- orthorhombic AlCaCu [Pnma], (100) slab, d_slab = 7.0 Å: HSE06 calculated E_gap 0.00 eV
- tetragonal FeNi2Pt [I-4m2]: PBEsol+DMFT calculated E_gap 0.00 eV
- triclinic HgS2Tl4 [P-1], (100) slab, d_slab = 11.6 Å: HSE06 calculated E_gap 1.76 eV
- orthorhombic aluminium niobate (AlNbO4) [P2_12_12], (010) slab, d_slab = 9.9 Å: SCAN calculated E_gap 2.85 eV
- BiInSn, (100)-oriented slab, thickness ≈ 9 Å: rev-vdW-DF2 calculated E_gap 0.00 eV
- orthorhombic As2HfTi2Zr [Cmcm]: HSE06 calculated E_gap 0.00 eV
- tetragonal Cu4La5Zn [P4/mmm], (110) slab, d_slab = 7.6 Å: HSEsol calculated E_gap 0.00 eV
- monoclinic BaHfO8P2 [C2/m]: HSE06 calculated E_gap 6.76 eV
- hexagonal Ga3Mg3NiPd2 [P-62m]: HSE06 calculated E_gap 0.00 eV
- monoclinic Nb4Ru [C2/m], (001) slab, d_slab = 8.5 Å: HSE03+SOC calculated E_gap 0.00 eV
- tetragonal Ag2Cl3Li [I4/mmm]: HSE06 calculated E_gap 2.73 eV
- HfAuIn [I4/mmm]: HSE12 calculated E_gap 0.00 eV
- orthorhombic FeGaGeMn5 [Amm2]: PBEsol calculated E_gap 0.00 eV
- MgN2Zr, (001)-oriented slab, ~11 Å thick ({11-20} of the parent hexagonal lattice): r2SCAN calculated E_gap 1.95 eV
- tetragonal Al3Mn [P4_2/mnm], (100) slab, d_slab = 6.2 Å: r²SCAN+rVV10 calculated E_gap 0.00 eV; vs observed: bulk Al3Mn (phase not stated): band gap = 0 eV (metallic, no gap)
- CsKPt2O4 [Amm2], (010) surface, 5.1 Å film: HSE06 calculated E_gap 0.00 eV
- LaRu2GeN [Cmcm], (100) surface, 3.9 Å film: EV93 calculated E_gap 0.00 eV
- Sc6Zn5Sn [Cmmm], (010) surface, 21.3 Å film: LDA (VWN) calculated E_gap 0.00 eV
- tetragonal Cu2FeRh [I-4m2], (100) slab, d_slab = 5.5 Å: HSEsol calculated E_gap 0.00 eV
- monoclinic BGa2InP4 [Pm]: HSE06 calculated E_gap 1.44 eV
- hexagonal GeRuTa [P-6m2], (11-20) slab, d_slab = 10.6 Å: PBEsol calculated E_gap 0.00 eV
- AgAuMg2, (110)-oriented slab, thickness ~9 Å, Pd replacing the outermost Ag atoms: rev-vdW-DF2 calculated E_gap 0.00 eV
- La2Pd6P, (0001) film, about 11 Å thick (on the ordered crystal's own axes), with Ni for the outermost Pd: HSE06 calculated E_gap 0.00 eV
- monoclinic Br2CaH2O2Pb [Cm]: HSE06 calculated E_gap 4.24 eV